Calculated properties

Q: What does PBEsol ΔSCF on r2SCAN+rVV10 geometries give for a surface Mo atom (bonded to 2 O and 10 Mo, and to S of the adsorbate; 1.0 Å below the adsorbate-free surface's top heavy atom) beside intact adsorbed HexSH on p(2×1)-O/Mo(110) (0.5 ML, threefold hollow) (surface coverage 0.89 nm⁻²) (remark: its lab check passed, but had no case like this; at best metastable, as a reacted form is lower)?
A: The core-level Mo 3d5/2 binding energy (from the Fermi level, calibrated to one measured line) is 228.32 eV and the core-level Mo 3d5/2 binding-energy shift (relative to the substrate's own line) is 0.43 eV.